Sn$_6$GeSi$_9$ in Cm, #8, neutral missing silicon atom (VSi) (site 7 of 9), 48-atom cell by GGA-PBEsol (remark: doubtful: a label or description may not fit the structure that was computed) => average outward movement of the atoms coordinating the defect site -0.465 angstrom
CuGaSi$_2$O$_6$ in R3, #146, neutral gallium-on-silicon antisite defect (GaSi) (site 2 of 2), 40-atom cell by r²SCAN => average outward movement of the atoms coordinating the defect site 0.147 angstrom, max. displacement of host atoms 0.211 angstrom
CaCuSn in P31m, neutral Ca vacancy, 27-atom cell by r²SCAN => average outward movement of the atoms coordinating the defect site -0.034 angstrom, max. displacement of host atoms 0.131 angstrom
AgCu$_8$Sn$_3$ in C2, #5, neutral missing copper atom (VCu) (site 3 of 5), 48-atom cell by r²SCAN => average outward movement of the atoms coordinating the defect site -0.010 angstrom, max. displacement of host atoms 0.186 angstrom
Sc$_2$Fe$_3$Ir in R$\bar{3}$m, #166, neutral scandium-on-iron antisite defect (ScFe), 24-atom cell by r²SCAN => average outward movement of the atoms coordinating the defect site 0.068 angstrom, max. displacement of host atoms 0.080 angstrom
La$_2$PdCuGe$_2$ in P$\bar{6}$m2, #187, neutral missing copper atom (VCu), 24-atom cell by r²SCAN => average outward movement of the atoms coordinating the defect site 0.102 angstrom, max. displacement of host atoms 0.102 angstrom
Ag$_2$GaAlSe$_4$ in I$\bar{4}$, #82, neutral silver-on-gallium antisite defect (AgGa), 32-atom cell by r²SCAN => average outward movement of the atoms coordinating the defect site 0.148 angstrom, max. displacement of host atoms 0.178 angstrom
Ba8Sb5Te in I-4, neutral Ba vacancy (site 2 of 2), 28-atom cell by r²SCAN => average outward movement of the atoms coordinating the defect site -0.025 angstrom, max. displacement of host atoms 0.502 angstrom